According to DFT (r2SCAN), the recoil ejection of SiCl2 from the surface of α-quartz SiO₂(0001) with 9.7 geminal silanols per nm², then OH replaced by Cl at 6.3 per nm² (whole SiCl₂ group kicked along the outward surface normal, 2 Si–O bonds to the surface, group's Si atom 3.86 Å below the topmost atom, 1.44 nm² cell, 0 K) has a mean Si-O bond length between it and the substrate before the kick of 1.61 Å, a mean internal Si-Cl bond length of the group before the kick of 2.01 Å, a total QTAIM charge of the group prior to recoil of 1.61 e, an initial Bader charge of the Si recoil atom of 3.09 e and an average QTAIM charge of the O atoms directly bonded to it before the impulse of -1.62 e.